Calculated properties

Mg2Si2P3Sb in C2 by SevenNet-l3i5 (machine-learned potential) → volume per atom 23.3 A^3/atom
BeTe in P4_2/mnm, no. 136 by r2SCAN+D3(BJ)-ATM → volume per atom 23.4 A^3/atom
InNiF6 in R-3, +3% uniaxial strain along [0001], other dimensions held by r2SCAN meta-GGA → lowest optical-branch frequency at the BZ center (negative for an imaginary mode) 127.2 cm⁻¹
CaAu2AgZn2 in P-3m1 by HSE06 hybrid DFT → lowest optical-branch frequency at the BZ center (negative for an imaginary mode) 55.03 cm⁻¹
Ag2Sb in Fm-3m, no. 225 by SevenNet-l3i5 (machine-learned potential) → isotropic aggregate VP 2.970 km s⁻¹, vt (polycrystal) 0.710 km s⁻¹, Debye temperature derived from elastic moduli 83.84 K
Nb3N in P-6m2, no. 187 by HSE06 hybrid DFT → formation energy per atom -0.43 eV atom⁻¹
Al2PBi in I-42d, no. 122 by r2SCAN meta-GGA → formation energy per atom -0.32 eV atom⁻¹
AlGaP2O8 in C2, no. 5 by GGA-PBEsol → volume per atom 14.7 A^3/atom
LiAlTe2 in I4/mcm, no. 140 by SG4 (remark: without LO-TO splitting) → highest Γ-point phonon frequency 335 cm⁻¹
CoPtCu in P4/nmm, no. 129 by EAM (force field) → GH 51.83 GPa, Hill-averaged Young's modulus 141.5 GPa, elastic stiffness constant C11 260.9 GPa, elastic stiffness constant C12 119.7 GPa, elastic stiffness constant C13 158.2 GPa, elastic stiffness constant C33 185.7 GPa
CsLi2TeI in I4mm by GGA-PBEsol → crystal density 4.113 g/cm3, avg. NN distance rNN 2.968 Å, lattice parameter a 4.623 Å, cell length c 15.16 Å, I-site bond length averaged over the 4 nearest neighbours 2.884 Å
Mn3VSe8 in P-3m1 by r2SCAN+rVV10 → magnetization M 0.85 μB per atom
Mg3Cu2In in P4/mmm, no. 123 by GGA-PBEsol → formation energy per atom -0.08 eV atom⁻¹
Cu4As in I4/m, no. 87 by HSE12 → calculated E_gap 0.00 eV
V2Al in I4/mmm, no. 139 by PET-OMAD-S (machine-learned potential) → incompressibility 144 GPa
RbIrS2 in R-3m, no. 166 by GGA-PBEsol → Debye temperature derived from elastic moduli 305.1 K